Calculated properties

We ran DFT-r2SCAN on an In atom (bonded to 4 O; 3.59 Å from the defect) at an O vacancy holding one H (charge +1; as H on metal; the missing O was bonded to 2 In and 1 Ga; nearest metals Ga at 1.7 Å, In at 2.1 Å, Zn at 3.3 Å, In at 3.4 Å and In at 3.6 Å) in a-InGaZnO4 at a low density of 4.75 g/cm³ (remark: such values missed their lab check, which had only other elements; a learned potential made the glass; includes a lasting rearrangement of the glass) and found that its quadrupole coupling C_Q of ¹¹⁵In is -196 MHz and its field-gradient asymmetry η is 0.87.